First-principles data

five-coordinate site of α-AlF3(01-12), reaction Al(HCOO)3* → Al vacancy + Al(HCOO)3(g) at a top Al atom (originally bonded to 5 F), 1.92 nm² cell / r²SCAN+rVV10 (remark: not checked against measurements; a state may be metastable) / energy change on desorption of the etch product: 5.12 eV
a-InGaZnO4 obtained at a quenching rate of 3 K ps⁻¹, Ga atom (bonded to 4 O at 1.85 to 1.95 Å), defect-free, quenched sample 7 / HSE06 on r²SCAN geometries (remark: such values missed their lab check; a learned potential made the glass) / ⁷¹Ga quadrupole coupling C_Q (eQV_zz/h): -13.8 MHz
a-InGaO (In:Ga = 2:1), In atom (bonded to 5 O; 3.69 Å from the defect) at an O vacancy (charge +2; the missing O was bonded to 2 In and 1 Ga; nearest metals Ga at 1.8 Å, In at 2.5 Å, In at 2.6 Å, In at 2.9 Å and In at 3.4 Å) / LAK on r²SCAN geometries (remark: such values missed their lab check, which had only other elements; a learned potential made the glass; includes a lasting rearrangement of the glass) / ¹¹⁵In nuclear quadrupole coupling constant (C_Q): -275 MHz
amorphous Si3N4 surface with 4.3 NH2 nm⁻² and 4.3 NH nm⁻², reaction CF3COOH → C2O2F3* + H*, 1.16 nm² cell, gas at 10 Pa / transition-state theory on rev-vdW-DF2//r²SCAN+rVV10 (remark: this method missed its lab check on sticking probabilities; its edge-sharing tetrahedra may be unusually reactive; no saddle was found; one patch of a glass that a learned potential made; the product can fall back, so it assumes a further step that takes 1 s; the slab has a lower form) / base-10 logarithm of the per-site net rate in s⁻¹ at 150 °C, assuming no competing reactions: 1.7 / base-10 logarithm of the per-site net rate in s⁻¹ at 250 °C, assuming no competing reactions: -1.3 / base-10 logarithm of the per-site net rate in s⁻¹ at 350 °C, assuming no competing reactions: -3.3 / base-10 logarithm of the per-site net rate in s⁻¹ at 450 °C, assuming no competing reactions: -4.7
the gas-phase dissociative ionization e⁻ + TiF(OH)2 → TiF(OH) + OH⁺ + 2 e⁻ / CCSD(T)//ωB97X-D3(BJ) (remark: not checked against measurements) / Eth (thermochemical, 0 K): 18.24 eV
second intermediate in the aqueous cleavage of the B-N bond of B(NH2)(OH)-NHB(NH2)2 (a cluster model of boron nitride) by F⁻, 3 further explicit waters, etchant at 1 mol/L, associative path; at this point: adduct / B3LYP-D4/C-PCM / boron–nitrogen separation along the bond to the leaving group: 1.627 Å / length of the new B-F bond: 1.456 Å / entering group–reaction centre–leaving group bond angle: 104 degrees
2H-aluminum nitride, substitutional C on the Al site (CAl), charge -1, atom: N with 1 C at 1.59 Å and 3 Al at 1.91 to 1.93 Å, 1.6 Å from the defect / PBEsol ΔSCF on r²SCAN geometries (remark: such values missed their lab check) / N 1s core-level binding energy shift from the defect-free crystal: 0.16 eV
Ir(111), with a quarter layer of O in fcc hollows (2×2), O atom (bonded to C, and to Ir of the surface) of intact adsorbed HCOOH, coverage 0.98 per nm² / r²SCAN ΔSCF on r²SCAN+rVV10 geometries / O 1s core-level binding energy relative to EF (calibrated against one experimental peak): 532.15 eV